Computed values

1. NaCl-type SnTe, +0.5% uniaxial strain along [111]: M06-2X calculated Eg^dir 2.258 eV, median of the energy distribution of optical transitions 3.760 eV; vs observed: unstrained SnTe (NaCl type, Fm-3m): band gap 0.18 eV (at L)